{"compound": "Co", "space_group": "Fm-3m", "expt.": "bulk modulus = 187 GPa (fcc)", "method": "SevenNet-l3i5 (machine-learned potential)", "bulk elastic modulus [GPa]": 100}
{"compound": "TiTaSiGe", "space_group": "Pmm2", "method": "PET-OMat-S (machine-learned potential)", "bulk elastic modulus [GPa]": 142}
{"compound": "Cd6S3Se2Te", "space_group": "Cm", "method": "PET-OMat-S (machine-learned potential)", "bulk elastic modulus [GPa]": 46}
{"compound": "FeGa", "space_group": "Pm-3m", "method": "GGA-PBEsol", "bulk elastic modulus [GPa]": 200}
{"compound": "Cs3Bi", "space_group": "Fm-3m", "system": "fixed Rb3Bi cell", "method": "GGA-PBEsol", "bulk elastic modulus [GPa]": 16}
{"compound": "In3Ga2AlSb6", "space_group": "C2", "method": "PET-OMat-S (machine-learned potential)", "bulk elastic modulus [GPa]": 40}
{"compound": "ScAlN2", "space_group": "P3m1", "system": "fixed InAlN2 cell", "method": "SevenNet-0 (machine-learned potential)", "bulk elastic modulus [GPa]": 126}
{"compound": "Cu2PdH2", "space_group": "I4/mmm", "method": "GGA-PBEsol", "bulk elastic modulus [GPa]": 161}